First-principles data

Formula, Space group, System, Theory, Remark, Result
Ti6C2O, P42/mnm, -, HSE, doubtful: it includes the strain energy of another functional's geometry, E_f -1.19 eV atom⁻¹
PdCeSb₂, P4/nmm, "neutral Pd-on-Sb antisite defect (Pd_{Sb}) (8-fold site), 32-atom host supercell", r²SCAN+SOC, "doubtful: the average over energy may be far from the value at the Fermi level itself, and can even change the other way", N(E) within ~0.4 eV of E_F 1.653 states/eV per atom
SnCaSr, -, "slab model of the (110) surface, approx. thickness 11 Å, Pb instead of the outermost Ca", r²SCAN, -, EA 3.56 eV
V₃Ta₂TiC₃, P3m1, -, PET-MAD-S 1.6 (machine-learned potential), -, single-crystal elastic constant C44 33.00 GPa; VRH Poisson's ratio 0.339
(100) AlAuTa surface, P4/nmm, thickness t = 8.5 Å, GGA-PBEsol, -, N(E) within ~0.2 eV of E_F 0.589 states/eV per atom
YZrBi, I4/mmm, -, PET-OMat-S (machine-learned potential), -, volume 26.7 Å^3/atom
CaGe₃, I4/mmm, -, GGA-PBEsol, -, volume 20.1 Å^3/atom
Ga₄Ir₂Sc, R3̄m, -, PET-MAD-S 1.6 (machine-learned potential), -, E_f -0.69 eV atom⁻¹
RbSnCl3, P21/m, "(100) surface, 10.9 Å film", HSE, -, valence band maximum below the vacuum level 6.54 eV
NbNaK₂Se₄, I4̄2m, -, HSE, -, lattice constant a 8.144 angstrom; lattice parameter c 7.383 angstrom; mass per unit volume 3.459 g/cm³; mean nearest-neighbour distance 2.714 angstrom; shortest interatomic distance 2.406 angstrom
(101̄0) FeMnAs surface, P6̄2m, thickness t = 5.4 Å, HSE, -, calculated electronic band gap 0.00 eV
(110) PdCoTi₂ surface, P4/mmm, thickness t = 7.9 Å, GGA-PBEsol, -, net magnetic moment μ 0.00 μ_B/atom
GaRh₂Mn, Fm3̄m, -, optPBE-vdW, -, N(E) within ~0.4 eV of E_F 0.620 states/eV per atom; spin polarization ratio near the Fermi energy 75.03 %; maximum local spin moment 3.403 μ_B
(112̄0) NiMg₂Si surface, P6₃/mmc, thickness t = 6.1 Å, HISS, doubtful: it includes the strain energy of another functional's geometry, surface energy 1.24 J/m^2
(001) Au₃LaSr surface, Cmcm, thickness t = 9.1 Å, HSEsol, doubtful: it includes the strain energy of another functional's geometry, surface energy 0.92 J/m^2
PbNa₂I₄, Cmmm, -, SOGGA11, doubtful, mean clamped-ion dielectric constant 3.649; n_∞ (orientational average) 1.910
(001) InIrO₄ surface, P2/c, thickness t = 7.9 Å, SCAN+rVV10, -, E_vac − E_F 6.00 eV
Al₄Au₃MgCa₂, C222, "substitutional Ge on the Al site (Ge_{Al}) (site 3 of 3), site fraction 1/12", HSE, -, ΔE_sub -0.34 eV
Sn₃La₅O, P6₃/mcm, "substitutional C on the O site (C_{O}), site fraction 1/4", GGA-PBEsol, -, ΔE_sub 5.53 eV
Be2CuGaSe4, I-42m, -, DD-r²SCANH, -, calculated width of the largest electronic gap close to E_F 2.859 eV; calculated HOMO-LUMO gap 2.859 eV
Sc₇CBr₁₂, R3, "substitutional Se on the Br site (Se_{Br}) (site 3 of 4), site fraction 1/24", rev-vdW-DF2, -, N(E) within ~0.4 eV of E_F 0.426 states/eV per atom
Ca₁₁Sr, P4/mmm, "neutral Ca vacancy (V_{Ca}) (site 2 of 5), 24-atom simulation cell, Sr-rich chemical potentials", GGA-PBEsol, -, energy of formation 1.21 eV
(010) PdNaKS₂ surface, Cmc2₁, thickness t = 16.5 Å, HSE, -, valence band maximum below the vacuum level 4.25 eV
ordered In₀.₃₇₅Ga₀.₆₂₅As₀.₈₇₅Sb₀.₁₂₅, Pm, -, MACE-MPA-0+D3(BJ) (machine-learned potential), -, volume 25.7 Å^3/atom